* ordered GaP0.4As0.6 in R3m, rhombohedral, -4.5% biaxial strain in the (0001) plane: PBEsol (0001) out-of-plane strain 2.218 %
* SiC in P6_3mc, hexagonal, -0.8% biaxial strain in the (0001) plane: PBE (0001) out-of-plane strain 0.155 %
* Fe3Co3Si2 in R3m, rhombohedral, -1% biaxial strain in the (0001) plane: LDA (0001) out-of-plane strain 0.690 %
* TiTaC2 in R3m, rhombohedral, -2% biaxial strain in the (0001) plane: PBE (0001) out-of-plane strain 1.861 %
* Ge7C in P3m1, trigonal, -1.6% biaxial strain in the (0001) plane: r2SCAN (0001) out-of-plane strain 0.446 %
* In5Sn in R32, rhombohedral, -1% biaxial strain in the (0001) plane: PBEsol (0001) out-of-plane strain 1.212 %
* VSn3S7Se in P3m1, trigonal, +1% biaxial strain in the (0001) plane: rev-vdW-DF2 (0001) out-of-plane strain -1.005 %
* Si2GeC in P6_3mc, hexagonal, +3% biaxial strain in the (0001) plane: PBE (0001) out-of-plane strain -1.031 %
* HfSiC2 in R3m, rhombohedral, -2% biaxial strain in the (0001) plane: PBEsol (0001) out-of-plane strain 1.060 %
* TiSiC2 in P3m1, +1.2% biaxial strain in the (0001) plane: PBE (0001) out-of-plane strain -0.666 %
* Sc2GaAlO6 in R3, -1.5% biaxial strain in the (0001) plane: PBEsol (0001) out-of-plane strain 1.246 %
* MoFeSn in P6_3/mmc, hexagonal, -1% biaxial strain in the (0001) plane: PBEsol (0001) out-of-plane strain 0.737 %
* Co5PdNi4 in P3m1, -1.5% biaxial strain in the (0001) plane: PBEsol (0001) out-of-plane strain 0.988 %
* W3AlC2 in P63/mmc, +2.25% biaxial strain in the (0001) plane: LDA (0001) out-of-plane strain -2.019 %
* CdCl2 in R-3m, rhombohedral, +1% biaxial strain in the (0001) plane: PBE+D3(BJ) (0001) out-of-plane strain -0.993 %
* NbWCN in P3m1, trigonal, +1.2% biaxial strain in the (0001) plane: PBE (0001) out-of-plane strain -0.526 %
* HfZrNbS6 in P3m1, +2.4% biaxial strain in the (0001) plane: PBE+D3(BJ) (0001) out-of-plane strain -0.891 %
* W4MoN5 in P-6m2, -2% biaxial strain in the (0001) plane: PBEsol (0001) out-of-plane strain 1.325 %
* MnSbO3 in R3m, -1% biaxial strain in the (0001) plane: PBEsol (0001) out-of-plane strain 0.745 %
* MnFeCo4Ni2 in P3m1, trigonal, +1% biaxial strain in the (0001) plane: PBEsol (0001) out-of-plane strain -0.541 %
* AsRuO3 in R3m, -1.6% biaxial strain in the (0001) plane: LDA (0001) out-of-plane strain 2.679 %
* calcite-type ZnCO3, +1.6% biaxial strain in the (0001) plane: r2SCAN (0001) out-of-plane strain -1.557 %
* VSSe in P3m1, trigonal, -2% biaxial strain in the (0001) plane: PBE+D3(BJ) (0001) out-of-plane strain 1.250 %
* Ti2CN in R-3m, -3% biaxial strain in the (0001) plane: PBE (0001) out-of-plane strain 1.767 %
* In2GaAlO6 in P-6m2, hexagonal, +2.4% biaxial strain in the (0001) plane: PBEsol (0001) out-of-plane strain -2.243 %
* WTi4C5 in R-3m, rhombohedral, -1.5% biaxial strain in the (0001) plane: PBEsol (0001) out-of-plane strain 0.937 %
* WMo2 in P-3m1, -1% biaxial strain in the (0001) plane: r2SCAN (0001) out-of-plane strain 0.935 %
* Cd2BiTaO6 in R-3, rhombohedral, -2% biaxial strain in the (0001) plane: PBE (0001) out-of-plane strain 2.163 %
* Mg2Hg3Zn3S8 in P3m1, trigonal, -1% biaxial strain in the (0001) plane: PBE (0001) out-of-plane strain 0.758 %
* Cd2AsCl in P3m1, trigonal, -1% biaxial strain in the (0001) plane: PBE (0001) out-of-plane strain 1.041 %
* In3GaSe2S2 in P3m1, trigonal, +1.5% biaxial strain in the (0001) plane: PBE+D3(BJ) (0001) out-of-plane strain -1.089 %
* InGaO3 in R-3, rhombohedral, +2% biaxial strain in the (0001) plane: PBE (0001) out-of-plane strain -1.582 %